Computed values

orthorhombic ScMnB3C (Pbam), double counting: fixed, bands: r2scan, kelvin: 600
functional: r²SCAN+DMFT at 600 K with a fixed double counting, paramagnetic
Eg (DMFT, paramagnetic): 0.0 eV
DMFT mass enhancement: 1.33
coefficient of the T-linear electronic heat capacity per formula unit in DMFT: 5.7 mJ/(mol K²)
local magnetic moment at long times in dynamical mean-field theory: 0.31 μ_B
largest instantaneous local magnetic moment along one axis from DMFT: 1.73 μ_B

monoclinic La2V2Ge3 (P2/m)
functional: r2SCAN meta-GGA
theoretical band gap: 0.00 eV

trigonal Ag2MgO2 (P-3m1)
functional: r2SCAN meta-GGA
remark: the magnetic order is undecided
magnetic moment per atom: 0.07 μB per atom

monoclinic Cu4WO5 (Cm)
functional: r2SCAN meta-GGA
atomic volume: 13.0 Å3/atom

(210) cubic TaReOsAl surface (F-43m)
functional: r2SCAN meta-GGA
surface energy γ: 3.16 J m-2

monoclinic Li6Mn2O5F3 (Cc)
functional: r²SCAN+U
max. AM spin splitting: 1.26 eV
average altermagnetic spin splitting: 0.436 eV
energy by which the lowest altermagnetic ordering is favored over its best non-AM competitor: 7.5 meV per magnetic atom

monoclinic Mo2CoNiPt3 (P2_1/m)
functional: r2SCAN meta-GGA
magnetic moment per atom: 0.00 μB per atom

rhombohedral Zn7Fe2O10 (R3m)
functional: r²SCAN+U
theoretical density: 5.53 g/cm3
decomposition energy (negative if stable): 29 meV/atom

cubic ZnGa2S4 (Fd-3m)
functional: DFT (PBEsol)
magnetic moment per atom: 0.00 μB per atom

monoclinic Ag2Zn2SiO5 (Pc)
functional: r2SCAN meta-GGA
theoretical density: 5.95 g/cm3
decomposition energy (negative if stable): 35 meV/atom
crystal binding energy relative to isolated atoms: 4.35 eV atom⁻¹

trigonal Zn2SnSb2Te (P3m1), start: r²SCAN
functional: G0W0's levels and their symmetry (from r²SCAN, with HSE06's spin-orbit coupling)
energy margin of the class assignment at the G0W0 level: 0.34 eV
signed inversion gap at the G0W0 level (negative when bands are inverted): -0.34 eV

cubic Mg3NbFeCo (F-43m), double counting: fixed, bands: r2scan, kelvin: 600
functional: r²SCAN+DMFT at 600 K with a fixed double counting, paramagnetic
Eg (DMFT, paramagnetic): 0.0 eV
largest long-lived local moment of the paramagnet along a single axis from dynamical mean-field theory: 0.68 μ_B
largest instantaneous local magnetic moment along one axis from DMFT: 1.89 μ_B